Calculated properties

DFT (PBE) run on gallium telluride, 2D sheet, +3% biaxial strain in its plane finished: electron affinity = 4.2 eV
DFT (PBE) run on PtPdSe2S2, 2D sheet finished: electron affinity = 4.3 eV
DFT-LDA run on SnSSe, 2D sheet, +0.75% uniaxial strain in its plane, at right angles to a shortest lattice vector finished: electron affinity = 5.7 eV
rVV10 run on tungsten disulfide, 2D sheet, +1.5% biaxial strain in its plane finished: electron affinity = 4.3 eV
r2SCAN meta-GGA run on BiSbSe3, 2D sheet (remark: doubtful) finished: electron affinity = 5.0 eV
DFT (PBE) run on VNbSe4, 2D sheet (remark: doubtful) finished: electron affinity = 5.5 eV
DFT-LDA run on GeBiSbTe4, 2D sheet, +1.5% uniaxial strain along a shortest lattice vector (remark: doubtful) finished: electron affinity = 4.3 eV
PBE0@PBE run on Zn2PBr, 2D sheet (remark: doubtful) finished: electron affinity = 2.9 eV
r2SCAN meta-GGA run on ScCl3, sheet, on the lattice of FeCl3 finished: electron affinity = 4.3 eV
rev-vdW-DF2 run on SnGeS2, sheet, on the lattice of SnGeSe2 finished: electron affinity = 3.9 eV
DFT (PBE) run on platinum disulfide, 2D sheet finished: electron affinity = 4.6 eV
DFT (PBEsol) run on tin monoxide, 2D sheet, +4% biaxial strain in its plane finished: electron affinity = 2.8 eV
HSE06@PBE run on arsenic trisulfide, 2D sheet finished: electron affinity = 4.1 eV
optB88-vdW run on GeBi2Se2Te2, 2D sheet, -2% uniaxial strain in its plane, at right angles to a shortest lattice vector (remark: doubtful) finished: electron affinity = 4.5 eV
DFT (PBEsol) run on CrMoO6, 2D sheet, +0.5% biaxial strain in its plane (remark: doubtful) finished: electron affinity = 7.5 eV